First-principles data

We ran HSE06 ΔSCF on r2SCAN+rVV10 geometries on a surface O atom (bonded to Si, and to Al of the adsorbate; 0.4 Å below the adsorbate-free surface's top heavy atom; one of 2 alike) beside the adsorbed product of the step O-H* + O-AlCl2* → (O)2AlCl* + HCl (earlier: AlCl3 monomer binds at O-H and loses Cl as HCl) on (101) face of alpha-cristobalite SiO₂ carrying 4.9 hydroxyls per square nanometre as single silanols (adsorption density 0.61 nm⁻²) (remark: its lab check passed, but had no case like this; the product may have lower forms) and found that its EB(O 1s) (adsorbate-free surface E_vac = 0, calibrated to one experimental line) is 537.10 eV and its ΔBE(O 1s) vs. the substrate peak is -0.85 eV.